trigonal Ta2WMoN4 (#156), P = 8 GPa / PBEsol / density of states within about 0.2 eV of the Fermi level: 0.291 states/eV per atom
orthorhombic TiWMoCo (#44), +1% strain applied along the [010] axis / HSE06 / density of states within about 0.2 eV of the Fermi level: 0.567 states/eV per atom / spin polarisation near the Fermi level: 30.29 % / largest spin moment on one atom: 1.934 μB / energy relative to the unstrained cell: 1.168 meV/atom / uniaxial stress, positive in tension: 2.672 GPa
delta-AuSn (#194), under biaxial strain of -2% in the (0001) plane / HSE06 / density of states within about 0.2 eV of the Fermi level: 0.298 states/eV per atom / mean Fermi velocity: 12.86 10⁵ m/s / mean in-plane stress, positive in tension: -3.026 GPa
tetragonal YHf2N3 (#139) / LAK / density of states within about 0.2 eV of the Fermi level: 0.229 states/eV per atom
tetragonal VNi8 (#139) / PBEsol / density of states within about 0.2 eV of the Fermi level: 1.241 states/eV per atom / spin polarisation near the Fermi level: -30.11 % / largest spin moment on one atom: 0.225 μB
hexagonal BaRh3Cu2 (#191) / PBEsol / density of states within about 0.2 eV of the Fermi level: 1.246 states/eV per atom / shear modulus (Hill average): 55.13 GPa / Young's modulus (Hill average): 146.0 GPa / elastic constant C11: 197.2 GPa / elastic constant C12: 107.8 GPa / elastic constant C13: 102.0 GPa
hexagonal NbZnGa (#194) / r2SCAN+D3(BJ) / density of states within about 0.2 eV of the Fermi level: 0.726 states/eV per atom
trigonal TaNbSi3C5 (#156) / PBEsol+SOC / density of states within about 0.2 eV of the Fermi level: 0.340 states/eV per atom
cubic Mn6FeGaO2 (#225), constrained to the Mn6FeGaN2 lattice / vdW-DF-cx / density of states within about 0.2 eV of the Fermi level: 1.216 states/eV per atom / largest spin moment on one atom: 0.001 μB
MoIr7 (P-6m2) / vdW-DF-C09 / density of states within about 0.2 eV of the Fermi level: 0.963 states/eV per atom
HfPd5Al4 (P4/mmm) / HSE06 / density of states within about 0.2 eV of the Fermi level: 0.379 states/eV per atom
trigonal Au2In2Sb (#156), P = 1 GPa / PBEsol / density of states within about 0.2 eV of the Fermi level: 0.397 states/eV per atom
InZrN2 (P4/mmm), on the lattice of YZrN2 / PBEsol / density of states within about 0.2 eV of the Fermi level: 0.292 states/eV per atom / mean Fermi velocity: 7.761 10⁵ m/s / shear modulus (Hill average): 70.78 GPa / Young's modulus (Hill average): 186.7 GPa / elastic constant C11: 296.6 GPa / elastic constant C12: 88.18 GPa
trigonal TaW2S4Se2 (#156), under biaxial strain of +1.5% in the (0001) plane / rMGGAC / density of states within about 0.2 eV of the Fermi level: 0.264 states/eV per atom
NbTi2SSe5 (P3m1) / r2SCAN+rVV10 / density of states within about 0.2 eV of the Fermi level: 0.389 states/eV per atom
FeGe2 (I4/mcm), +0.75% uniaxial strain along [001] / WC / density of states within about 0.2 eV of the Fermi level: 0.490 states/eV per atom / spin polarisation near the Fermi level: -13.96 % / largest spin moment on one atom: 1.295 μB [experiment: unstrained FeGe2 (I4/mcm): ordered moment 1 μB (for Fe, 4.2 K, approximate)]
Ag2Cu3NiSn2 (Pm) / r2SCAN-L / density of states within about 0.2 eV of the Fermi level: 0.349 states/eV per atom
tetragonal Fe2ZrGa2 (#139) / r2SCAN / density of states within about 0.2 eV of the Fermi level: 0.613 states/eV per atom / spin polarisation near the Fermi level: 21.94 % / largest spin moment on one atom: 2.622 μB
orthorhombic NiCuAl (#74), P = 1.5 GPa / rVV10 / density of states within about 0.2 eV of the Fermi level: 0.516 states/eV per atom
In3GaNAs3 (R3m), at 4 GPa / PBEsol / density of states within about 0.2 eV of the Fermi level: 0.138 states/eV per atom
cubic BaSrCrSnO6 (#216), under biaxial strain of +3% in the (001) plane, other dimensions fixed / MS0 / density of states within about 0.2 eV of the Fermi level: 0.373 states/eV per atom / spin polarisation near the Fermi level: 99.70 % / largest spin moment on one atom: 2.114 μB
orthorhombic WMoCo (#44) / PBEsol / density of states within about 0.2 eV of the Fermi level: 1.226 states/eV per atom / mean Fermi velocity: 2.547 10⁵ m/s / shear modulus (Hill average): 47.92 GPa / Young's modulus (Hill average): 135.8 GPa / Poisson's ratio (Hill average): 0.417 / longitudinal speed of sound in a polycrystal: 4.981 km/s
tetragonal MoZn (#139), under biaxial strain of -2% in the (100) plane / HSE06 / density of states within about 0.2 eV of the Fermi level: 0.249 states/eV per atom / energy relative to the unstrained cell: 13.07 meV/atom / mean in-plane stress, positive in tension: -7.347 GPa
monoclinic SnGe4C (#8), -1.5% strain applied along the [001] axis / MS0 / density of states within about 0.2 eV of the Fermi level: 0.091 states/eV per atom